Simulation summary

Crystal & Space group & Functional & Remark & Result \\
\hline
CsCoAsCl6 & C2 & hybrid DFT (HSE06) & - & calculated band gap 3.73 eV \\
Ba2PuO3 & Cmc2_1 & DFT (r2SCAN) & - & formation energy -2.76 eV/atom \\
Ta4AlC3 MAX phase & - & DFT (r2SCAN) & - & states at the Fermi level 0.24 per eV per atom \\
Rh2InAs & P2_1/c & DFT (r2SCAN) & - & field gradient Vzz (In) -10.2 ×10²¹ V/m²; field gradient's asymmetry (In) 0.32; quadrupole coupling size (In) 190 MHz; highest NQR line (In) 31.4 MHz; field gradient Vzz (As) 7.13 ×10²¹ V/m²; field gradient's asymmetry (As) 0.89 \\
La3IrIn3Sn2 & P-62m & DFT (r2SCAN) & metallic, and in good metals electrons carry most of the heat & bulk over shear modulus 1.59; longitudinal sound speed 3.95 km/s; transverse sound speed 2.31 km/s; mean sound speed 2.56 km/s; Debye temperature 255 K; minimum lattice thermal conductivity 0.53 W/(m K) \\
LaYMg & I4mm & DFT (r2SCAN) & - & electrons outside the atoms per formula unit 0.09 \\
Nb2AuC & R-3m & DFT (r2SCAN) & - & electrons per atom (filled shells, Nb 4d) 4.1; band centre from the Fermi level (filled shells, Nb 4d) -3.21 eV; electrons per atom (filled shells, Au 5d) 9.6; band centre from the Fermi level (filled shells, Au 5d) -4.70 eV; electrons per atom (filled shells, C 2p) 3.2; band centre from the Fermi level (filled shells, C 2p) -4.69 eV \\
Ni3CuC & Pm-3m & DFT (r2SCAN) & - & field gradient Vzz (Ni) 3.68 ×10²¹ V/m²; field gradient's asymmetry (Ni) 0.00; quadrupole coupling size (Ni) 14.4 MHz; highest NQR line (Ni) 7.21 MHz; field gradient Vzz (Cu) 0.00 ×10²¹ V/m²; field gradient Vzz (C) 0.00 ×10²¹ V/m² \\
Hg2GeSe4 & I-4 & r2SCAN+rVV10 shifted to the HSE06 gap & - & refractive index at 589 nm (across c) 3.43; refractive index at 589 nm (along c) 3.32 \\
BaMgIn & Pnma & DFT (r2SCAN) & - & electrons per atom (filled shells, Ba 5p) 6.0; band centre from the Fermi level (filled shells, Ba 5p) -13.91 eV; electrons per atom (filled shells, In 5s) 1.7; band centre from the Fermi level (filled shells, In 5s) -5.16 eV; electrons per atom (filled shells, In 5p) 3.5; band centre from the Fermi level (filled shells, In 5p) -1.11 eV \\
Rb3Sc3PaTe8 & R-3m & r2SCAN+rVV10 & - & electron effective mass 1.10 m_e \\
Na3LiZnRuO6 & C2 & hybrid DFT (HSE06) & - & calculated band gap 0.51 eV \\
LiZnP3O9 & P2_12_12_1 & DFT (r2SCAN) & - & gap slope with pressure 50.2 meV/GPa; calculated gap slope with log volume -4.31 eV; calculated least direct gap slope with log volume -4.38 eV; hydrostatic bulk modulus 85.9 GPa \\
Sc2Fe5AlB2 & P4/mbm & DFT (r2SCAN) & - & mean Bader basin volume (Sc) 9.8 Å³; mean Bader basin volume (Fe) 13.9 Å³; mean Bader basin volume (Al) 11.0 Å³; mean Bader basin volume (B) 9.8 Å³ \\
Na3CeV2Se6 & C2/m & DFT (r2SCAN) & - & mean Bader basin volume (Na) 9.5 Å³; mean Bader basin volume (Ce) 19.4 Å³; mean Bader basin volume (V) 11.5 Å³; mean Bader basin volume (Se) 33.9 Å³ \\
Nb2MoRu & P4/mmm & DFT (r2SCAN) & - & permittivity at 633 nm (ε1) -8.7; permittivity at 633 nm (ε2) 39 \\